Calculated properties

zinc-blende SiC, C–vacancy defect pair (CSi–VSi), 3C, q = -1, S = 3/2, approx. Cs point group by r2SCAN on HSE06 geometries -> N↑ − N↓ summed over all C atoms 2.90 electrons, N↑ − N↓ summed over all Si atoms 0.10 electrons
α-quartz GeO2, Hf–Hf defect pair (HfGe–HfGe), charge +1, spin 1/2, about C1 symmetry, nucleus: Hf with 4 O at 1.91 to 2.09 Å, part of the defect, 2.09 Å from the atom with the most spin by DD-PBE0 on HSE06 geometries (remark: a lower, rearranged state exists; the isotropic part lacks core polarization) -> Hf-177 isotropic HFCC -26.4 MHz, ¹⁷⁷Hf anisotropic hyperfine parameter b (A∥ = a + 2b) 3.88 MHz
amorphous La2O3 network, reaction La-O + NH3 → La-NH2 + H-O of one molecule with one La-O bond, at a typical 2.34 Å La–O bond (attacked La with CN = 7 to O, leaving O bound to 4 La, angles 96°, 102° and 102° to the bond), final state by r2SCAN+rVV10 (remark: a learned potential made the glass; other bonds change too; the attacked bond doesn't fully break) -> separation between the La under attack and the departing O 2.48 Å, d(La–N) between the attacked atom and the N from the molecule 2.92 Å, distance d(N–H) between the molecule's N and the H being transferred 3.68 Å, r(leaving O···transferred H) 1.02 Å
the reaction NH3* → NH2* + H* on Ru(10-15) precovered with 1.8 PhEt per nm², 1.69 nm² cell, PhEt: ethylbenzene by RPBE//rev-vdW-DF2 (remark: not checked against measurements) -> energy change of the surface reaction, each species adsorbed on its own -0.51 eV